Computed values

Within PBE+D3, the (10-10) surface of Ga3PAs2 (space group P63mc, #186) (6.8 Å thick film) (remark: doubtful: it includes the strain energy of another functional's geometry) is found to have an E_surf of 0.74 J m-2. Within LDA, the (10-10) surface of WAs (space group P63mc, #186) (5.2 Å thick film) (remark: doubtful: it includes the strain energy of another functional's geometry) is found to have an E_surf of 0.88 J m-2. Within PBEsol, neutral interstitial H (H_i) in BaAgBi (space group P63/mmc, #194) (24-atom cell, μi = μi(pure element)) is found to have an E_f of 0.37 eV. Neutral interstitial Se (Se_i) in CuRh2Se4 (space group I41/amd, #141) (28-atom cell, μi = μi(pure element)) was studied in PBEsol, where its E_f equals 2.09 eV. Within optB88-vdW, a sheet of TiBr3 (space group R-3) (2 layers) is found to have a magnetization M of 0.25 μB per atom. Within PBE, S substituting for N in Ga2NP (space group P-4m2) (1 in 8) is found to have a cell parameter a of 3.626 Å, a c lattice constant of 5.051 Å, a mean dopant–neighbour distance over the 4 closest atoms of 2.474 Å and a relative variation of the volume per atom of 3.831 %. The (100) surface of CrNi3 (space group I4/mmm) (5.2 Å film) was studied in PBEsol (remark: not the ground state), where its vacuum work function equals 4.82 eV. Within PBEsol, the (010) surface of InGaAlAs3 (space group Imm2, #44) (4.1 Å thick film) is found to have a nearest-neighbor distance averaged over all atoms of 2.438 Å, a distance between the top and bottom atomic planes of the slab of 3.106 Å and a shortest interatomic contact of 2.391 Å. Within non-SCC DFTB+LJ (tight binding), a freestanding sheet of BN (space group P-6m2, #187) (layer count 2) is found to have a conduction-band effective mass of 0.54 mₑ. The (11-20) surface of Zr2IrAuSn2 (space group R3m) (9.0 Å film) was studied in r2SCAN, where its vacuum work function equals 4.20 eV. A freestanding sheet of Sn2GeSe6 (space group C2/m, #12) (layer count 2) was studied in HSE06@PBE, where its calculated band gap Eg equals 0.89 eV. Neutral interstitial Al (Al_i) in GaAl5N6 (space group Cm, #8) (36-atom cell, μi = μi(pure element)) was studied in PBE, where its E_f equals 7.97 eV. Within PBEsol, In3Al2GaN6 (space group C2/m, #12) (remark: doubtful) is found to have a conduction-band effective mass of 0.29 mₑ. A neutral C vacancy (next to 4 Si) in SnSi4C3Ge2 (space group Cm) (30-atom cell, from the pure elements) was studied in PBEsol (remark: doubtful), where its E_f equals -1.76 eV. Ti4CN3 (space group R-3m) was studied in r2SCAN, where its cell parameter a equals 3.013 Å, its c lattice constant equals 29.56 Å, its ρ_calc equals 5.262 g/cm³, its nearest-neighbor distance averaged over all atoms equals 2.123 Å and its shortest interatomic contact equals 2.120 Å. Within PBE, a neutral vacancy on the S sublattice (VS) (site 4 of 6) in MgZn5S6 (space group Cm, #8) (periodic cell with 36 atoms) is found to have an average outward displacement of the defect's nearest neighbors of -0.208 Å and a largest host-atom relaxation distance of 0.556 Å. Zn2GeS4 (space group I-42m, #121) was studied in PBE, where its volume equals 22.1 Å³ per atom. As measured, Ti (P63/mmc) has a work function of 4.33 eV (clean surface in vacuum). Within PBEsol, the (110) surface of Ti (space group Fm-3m, #225) (4.3 Å thick film) is found to have a vacuum work function of 3.48 eV. Within PBEsol, the (11-20) surface of InAlAsSb (space group R3m, #160) (4.3 Å thick film) is found to have an ionization potential (IP) of 5.22 eV. Within r2SCAN, ordered Si0.25Ge0.75O2 (space group C2, #5) is found to have a ρ_calc of 3.562 g/cm³, a nearest-neighbor distance averaged over all atoms of 1.691 Å, a cell parameter a of 7.050 Å, a lattice parameter b of 7.043 Å, a c lattice constant of 7.022 Å and an angle between the a and c axes of the conventional cell of 90.03 °. Within PBEsol, the (100) surface of MgTaNbO6 (space group P-421m, #113) (7.1 Å thick film) is found to have an ionization potential (IP) of 7.93 eV. As measured, MnNiGe (P63/mmc) has a = 4.066, c = 5.391 Å (MnGeNi type, hexagonal). Within PBE, hexagonal MnNiGe (space group P63/mmc) is found to have a cell parameter a of 4.077 Å and a c lattice constant of 5.261 Å. Within CHGNet 0.3.0 (machine-learned potential), the (100) surface of NiCu (space group C2/m) (6.2 Å film) is found to have an E_surf of 1.62 J m-2. The (11-20) surface of Ga2PBi (space group R3m, #160) (6.3 Å thick film) was studied in PBE, where its ionization potential (IP) equals 4.58 eV.